Formula, Space group, Method, Remark, E_f [eV per atom]
CuAl2SiO6, P-3m1, PBE+D3(BJ), -, -2.2
Y4Bi2NbSbS14, "C2/m, monoclinic", DFT (PBEsol), doubtful: it includes the strain energy of another functional's geometry, -1.1